First-principles data

Crystal  Symmetry  Functional  Result
Cu4Sr3Si4  #71  DFT (r2SCAN)  unscreened plasma energy of free electrons 3.92 eV; least unscreened plasma energy over polarisations 3.21 eV; lowest plasmon 13.44 eV; plasmonic quality −ε1/ε2 at 633 nm 0.14; sunlight absorbed by an opaque piece 46 %; daylight through a 10 nm film 43 %
Ga2CuAsTe2  #119  r²SCAN+rVV10  field gradient Vzz (Te) -31.2 ×10²¹ V/m²; field gradient's asymmetry (Te) 0.48
BaLa3Te4  Cmmm  r²SCAN+rVV10  interband ε2 (0.5 eV) 9.2; interband ε2 (0.75 eV) 2.4; interband ε2 (1 eV) 1.6; interband ε2 (1.25 eV) 2.2; interband ε2 (1.5 eV) 2.5; interband ε2 (2 eV) 2.5
Bi4In5Mg2  #10  r²SCAN+rVV10  unscreened plasma energy of free electrons 4.64 eV; least unscreened plasma energy over polarisations 3.56 eV; lowest plasmon 11.52 eV; plasmonic quality −ε1/ε2 at 633 nm 0.62; sunlight absorbed by an opaque piece 25 %; daylight through a 10 nm film 11 %